DFT results

r2SCAN+rVV10 gives Ac$_{4}$ThP$_{5}$ (I4/m) an optical dielectric constant (real part, 633 nm) of 9.3 and an imaginary permittivity ε″ at 633 nm of 6.3.
DFT-r2SCAN predicts that Sr$_{2}$Pd$_{6}$GaSn (C2/m) has a per-atom electron population of the occupied Pd(4d) states of 9.5, an E$_{F}$-referenced center of mass of the occupied Pd 4d partial DOS of -2.79 eV, a per-atom electron population of the occupied Ga(4s) states of 1.3, an E$_{F}$-referenced center of mass of the occupied Ga 4s partial DOS of -6.75 eV, a per-atom electron population of the occupied Ga(4p) states of 2.3 and an E$_{F}$-referenced center of mass of the occupied Ga 4p partial DOS of -2.72 eV.
r2SCAN+rVV10 gives SbP3Se9 (Cc) a per-atom electron population of the occupied Sb(5s) states of 1.9, a normalized first moment of the occupied Sb 5s projected density of states about the VBM of -8.42 eV, a per-atom electron population of the occupied Sb(5p) states of 2.6, a per-atom electron population of the occupied P(3p) states of 3.0, a per-atom electron population of the occupied Se(4p) states of 4.3 and a normalized first moment of the occupied Se 4p projected density of states about the VBM of -2.63 eV.
r2SCAN+rVV10 predicts that RbLuNiS3 (P21/m) has an energy offset ΔE to the next same-spin valence band of 0.19 eV.
DFT-r2SCAN predicts that CrMnAl$_{24}$ (C2/m) has a PDOS(E$_{F}$) of chromium 3d orbitals per eV per atom of Cr of 0.72, a PDOS(E$_{F}$) of manganese 3d orbitals per eV per atom of Mn of 0.51 and a PDOS(E$_{F}$) of aluminum 3p orbitals per eV per atom of Al of 0.15.
r2SCAN+rVV10 shifted to the HSE06 gap gives BaDy$_{2}$Te$_{4}$ (Pnma) (remark: 4f levels left out) a computed excess of the optical onset over the energy gap of 0.76 eV, a photon energy at which the direct absorption coefficient reaches 10 μm⁻¹ of 2.69 eV, a direct absorption coefficient at 589 nm of 1.0 per μm and a theoretical maximum power conversion efficiency of a 0.5 μm thick solar cell from direct absorption of 14.3 %.
DFT-r2SCAN gives YCu$_{2}$Al$_{9}$ (I4$_{1}$/amd) a density of states at the Fermi level of 0.46 per eV per atom.
DFT-r2SCAN predicts that Cs4Zn2PbSn (Amm2) has an electron effective mass along the b axis of 0.49 mₑ, a c-axis electron effective mass of 0.60 mₑ and an effective electron mass in the a direction of 1.2 mₑ.